At the rigid-ion Morse (force field) level, Co1 Mn1 O6 Ti2 in R3 shows a mean atomic volume of 10.5 Å3/atom. According to DFT (PBE), MoCrC2 in P-3m1 (on the lattice of MoVC2) has a calculated E_gap of 0.00 eV. At the GFN1-xTB (tight binding) level, ordered AlP₀.₈As₀.₂ in I4̄ shows a mean atomic volume of 21.4 Å3/atom. According to PBE+U, Cs2 Mn4 O7 Zn2 in P4₂/mnm has a maximum local spin moment of 4.540 μB. According to PET-OMAD-S+D3(BJ) (machine-learned potential), Cd1 Pb1 S1 Se1 in P3m1 (lattice fixed to that of CdHgSSe) has a lowest optical phonon frequency at Γ (imaginary shown as negative) of -48.64 cm⁻¹. At the DFT (PBE) level, ordered Ge₀.₅Si₀.₅O₂ in Cmmm ((100)-plane biaxial strain: -1%) shows a lowest optical phonon frequency at Γ (imaginary shown as negative) of 179.8 cm⁻¹ and a one-third of the trace of the high-frequency dielectric tensor of 3.873. According to DFT (LDA), Hf4Ta3 in Imm2 (at 3 GPa) has an a-axis length of 2.849 angstrom, a unit cell dimension b of 4.629 angstrom, a c-axis lattice parameter of 19.98 angstrom, a density ρ of 15.84 g/cm3, an average nearest-neighbor distance of 2.799 angstrom and a minimum first-shell coordination distance d_min of Hf of 2.779 angstrom. At the LAK level, Ca1 Hg1 Sn2 in P4/mmm shows a near-Fermi-level density of states (DOS, window half-width ≈ 0.2 eV) of 0.489 states/eV per atom. According to r2SCAN+rVV10, orthorhombic magnesium germanium nitride in Pna2₁ ((001)-plane biaxial strain: -3%) has a hole effective mass m_h* harmonically averaged over directions of 0.679 m_0. At the revPBE level, Al1 C1 Nb1 Ti1 in P3̄m1 shows a near-Fermi-level density of states (DOS, window half-width ≈ 0.4 eV) of 0.344 states/eV per atom. At the DFT (PBEsol) level, Al1 Ga2 O6 Sc1 in Cm shows an electron effective mass of 0.35 m_0. At the DFT (r2SCAN) level, Cu1 Mn1 Ni1 O4 in Cmcm shows a total magnetic moment per atom of 0.57 μ_B/atom. At the MACE-MPA-0 (machine-learned potential) level, Ge1 Pt2 Si1 Ti2 in R3m ((0001)-plane biaxial strain: -0.8%) shows an energy relative to the unstrained structure of 1.845 meV per atom and a mean biaxial stress (tension positive) of -2.104 GPa. At the DFT (PBE) level, NbTaB2 in P4/mmm shows a ΔE_f of -0.64 eV atom⁻¹. At the DFT (PBE) level, BiScO3 in R3c shows a ΔE_f of -2.37 eV atom⁻¹. At the DFT (PBE) level, Ag1 Br1 Cl1 Li1 in P3m1 ((101̄0)-plane biaxial strain: +2%) shows an energy relative to the unstrained structure of 1.612 meV per atom and a mean biaxial stress (tension positive) of 0.571 GPa.